formula	symmetry	case	method	remark	result
intermetallic Fe₁₃Sn₃	Pm-3m, cubic	at 10 GPa	PBEsol	-	density of states within about 0.4 eV of the Fermi level 0.903 states/eV per atom; spin polarisation near the Fermi level -18.19 %; largest spin moment on one atom 2.542 μB
vanadium hafnium tantalum carbide (VHfTaC₃)	P3m1, trigonal	+0.5% biaxial strain in the (0001) plane	PBE	-	density of states within about 0.4 eV of the Fermi level 0.337 states/eV per atom; energy relative to the unstrained cell 0.924 meV/atom; mean in-plane stress, positive in tension 2.857 GPa
V5B2Si	I4/mcm	-1.2% uniaxial strain along [100]	r2SCAN+rVV10	-	density of states within about 0.4 eV of the Fermi level 0.423 states/eV per atom
ZrSnS₃Te	P3m1, trigonal	-0.5% biaxial strain in the (0001) plane	LDA	-	density of states within about 0.4 eV of the Fermi level 0.249 states/eV per atom; energy relative to the unstrained cell 0.467 meV/atom; mean in-plane stress, positive in tension -0.534 GPa
niobium phosphide (Nb₅P₆)	P6₃/mcm, hexagonal	-1.5% biaxial strain in the (0001) plane	PBEsol	-	density of states within about 0.4 eV of the Fermi level 0.456 states/eV per atom; energy relative to the unstrained cell 5.660 meV/atom; mean in-plane stress, positive in tension -3.573 GPa
cobalt nickel silicide (Co₂Ni₃Si₁₀)	I4/mmm, tetragonal	-	PBE	-	density of states within about 0.4 eV of the Fermi level 0.207 states/eV per atom
niobium molybdenum tungsten sulfide (NbMo₂WS₈)	P-6m2, hexagonal	-	rVV10	doubtful	density of states within about 0.4 eV of the Fermi level 0.190 states/eV per atom
silver niobium selenide (Ag₃NbSe₄)	Imm2, orthorhombic	-	PBEsol	-	density of states within about 0.4 eV of the Fermi level 0.314 states/eV per atom; energy relative to the P-43m order 158.9 meV/atom
aluminum tantalum selenide (AlTaSe₄)	P-6m2, hexagonal	at 0.5 GPa	optB88-vdW	doubtful	density of states within about 0.4 eV of the Fermi level 0.745 states/eV per atom
PdSe	P42/m	+2% uniaxial strain along [100]	PBE	-	density of states within about 0.4 eV of the Fermi level 0.218 states/eV per atom
PbSi₃Ge₄	P3m1, trigonal	-4.5% biaxial strain in the (0001) plane	revPBE	-	density of states within about 0.4 eV of the Fermi level 0.237 states/eV per atom
Ge₂InSbTe₅	P-3m1, trigonal	P-3m1 order with 0% unlike pairs	LDA	-	density of states within about 0.4 eV of the Fermi level 0.223 states/eV per atom; energy relative to the P3m1 order -10.12 meV/atom
Pb2Si6C7Ge	P3m1	-	rev-vdW-DF2	-	density of states within about 0.4 eV of the Fermi level 0.134 states/eV per atom
hafnium zirconium titanium silicide (HfZr₂TiSi₄)	Pm, monoclinic	-1% biaxial strain in the (001) plane	r2SCAN	doubtful: the average over energy may be far from the value at the Fermi level itself, and can even change the other way	density of states within about 0.4 eV of the Fermi level 0.305 states/eV per atom
molybdenum tin sulfide (MoSn₃S₈)	R-3m, rhombohedral	-	PBE	-	density of states within about 0.4 eV of the Fermi level 0.458 states/eV per atom
MgTc4O8	R-3m	on the lattice of MgMn4O8	MS2	-	density of states within about 0.4 eV of the Fermi level 0.474 states/eV per atom
Pb₆C₅Ge	P3m1, trigonal	-	LDA	doubtful: the average over energy may be far from the value at the Fermi level itself, and can even change the other way	density of states within about 0.4 eV of the Fermi level 0.197 states/eV per atom
hafnium niobium titanium oxide (HfNbTi₂O₈)	Cmm2, orthorhombic	-	PBEsol	doubtful: the average over energy may be far from the value at the Fermi level itself, and can even change the other way	density of states within about 0.4 eV of the Fermi level 0.346 states/eV per atom; spin polarisation near the Fermi level 37.95 %
hafnium tantalum oxide (HfTaO₄)	P2₁/c, monoclinic	-	PBEsol	doubtful	density of states within about 0.4 eV of the Fermi level 0.449 states/eV per atom
titanium tungsten molybdenum sulfide (Ti₂WMoS₈)	P3m1, trigonal	+3.6% shear strain between [1-100] and [11-20]	rev-vdW-DF2	-	density of states within about 0.4 eV of the Fermi level 0.201 states/eV per atom; energy relative to the unstrained cell 4.786 meV/atom; shear stress 2.345 GPa
tungsten molybdenum vanadium sulfide (W₂MoVS₈)	Pmm2, orthorhombic	-	GFN1-xTB (tight binding)	-	density of states within about 0.4 eV of the Fermi level 0.384 states/eV per atom; shear modulus (Hill average) 26.05 GPa; Young's modulus (Hill average) 67.05 GPa
Si₃C₂Ge	P3m1, trigonal	at 1.5 GPa	PBE	-	density of states within about 0.4 eV of the Fermi level 0.187 states/eV per atom
V3NbS4Se4	P-6m2	-	PBE	-	density of states within about 0.4 eV of the Fermi level 0.474 states/eV per atom; spin polarisation near the Fermi level -10.79 %; largest spin moment on one atom 1.088 μB
bismuth lead phosphide (BiPbP₁₂)	P-1, triclinic	-	PBEsol	-	density of states within about 0.4 eV of the Fermi level 0.368 states/eV per atom